formula  symmetry  case  theory  result
triclinic Sc4(SO3)(SO4)5  P1, triclinic  -  r2SCAN  energy of formation -2.2 eV/atom
monoclinic HgCdO2  C2/m, monoclinic  -  r2SCAN  energy of formation -0.9 eV/atom
orthorhombic CuFeTeSe  I2_12_12_1, orthorhombic  -  r2SCAN  computed band gap 0.2 eV
rhombohedral Pb2PoBr2  R-3m, rhombohedral  -  rev-vdW-DF2  density 7.21 g/cm³; energy above competing phases 44 meV/atom
monoclinic V4FeOsSi2  Pm, monoclinic  non-spin-polarized  r2SCAN  volume 12 Å³/atom
rhombohedral NaLaTc2O6  R32, rhombohedral  -  r2SCAN  computed least direct gap 1.50 eV
cubic LaYPd6  Fm-3m, cubic  -  PBEsol  density 10.41 g/cm³; states at Fermi level 0.28 per eV per atom
orthorhombic AgHgF7  Imma, orthorhombic  -  PBE  computed band gap 0.4 eV
BaOs2O6  P-31m  -  r2SCAN  energy of formation -1.7 eV/atom
monoclinic SrPS3  P2_1/c, monoclinic  -  PBE  volume 25 Å³/atom
rhombohedral Ba2CrNbO6  R-3m, rhombohedral  -  r2SCAN  density 6.21 g/cm³; energy above competing phases 48 meV/atom; cohesive energy 6.11 eV/atom
rhombohedral ZnAlPS  R3, rhombohedral  -  r2SCAN  net moment 0.0 μB/atom